PBEsol gives monoclinic Pt2W5Mo in C2/m, no. 12 a D(E) averaged from about 0.4 eV below to about 0.4 eV above EF of 0.756 states/eV per atom, a shear modulus (VRH average) of 116.3 GPa, a Hill Young's modulus EH of 309.6 GPa, a Γ-point frequency of the computational cell's topmost phonon branch of 237.3 cm-1, a ΔE_mix vs. P2/m Mo3Pt and P2/m W3Pt of 3.351 meV per atom and a Hill-averaged Poisson ratio of 0.331.
r2SCAN gives monoclinic Zn2SnCdTe4 in C2/m, no. 12 ((010) plane strained biaxially by +3%, remaining dimensions unchanged) an avg. NN distance rNN of 2.958 Å, a minimum first-shell coordination distance d_min of Sn of 3.147 Å and a maximum first-shell bond length around tin of 3.156 Å.
r2SCAN gives tetragonal V3Ti in P4/mmm, no. 123 an average volume per atom of 14 Å³/atom.
PBEsol predicts that NiRh5 in P-6m2 has a C13 of 190.6 GPa, a C33 of 439.6 GPa, a C44 of 81.37 GPa, a maximum atom-resolved spin moment of 0.525 μB, a ħω_p (directional average) of 6.494 eV and an in-plane Drude plasma frequency of 6.794 eV.
PBEsol gives tetragonal AlAg5 in P4/mmm, no. 123 ([100] axis strained by +1.5%, remaining dimensions unchanged) (remark: without LO-TO splitting) a maximum zone-center phonon frequency (no LO-TO splitting) of 242 cm-1.
LDA (VWN) gives orthorhombic RuNb11 in Immm, no. 71 a D(E) averaged from about 0.4 eV below to about 0.4 eV above EF of 1.126 states/eV per atom.
HSE06 predicts that orthorhombic barium orthoplumbate in Pbam, no. 55 has a formation energy from the elements of -1.9 eV atom⁻¹.
r2SCAN+D3(BJ) gives trigonal Al3As3Si3SeS2 in P31m, no. 157 a formation energy from the elements of -0.5 eV atom⁻¹.